Simulation summary

Ga6CdZn2W3 (Fmmm) by PBEsol -> formation energy per atom 0.1 eV per atom
Sr6SSe3Te2 (C2/m) by r2SCAN -> formation energy per atom -2.3 eV per atom
perovskite AlTi3C by PBEsol -> formation energy per atom -0.6 eV per atom
AuBiOSe (P4/nmm) by MACE-MPA-0+D3(BJ) (machine-learned potential) -> formation energy per atom -0.7 eV per atom